{"formula": "gaseous SeH(SH)", "xc": "PBE0-D3(BJ)", "R(Se-H), central atom-ligand [Å]": 1.472, "R(Se-S), central atom-ligand [Å]": 2.190, "central Se atomic charge from intrinsic atomic orbitals [e]": -0.03, "net Bader charge on the Se center [e]": 0.21}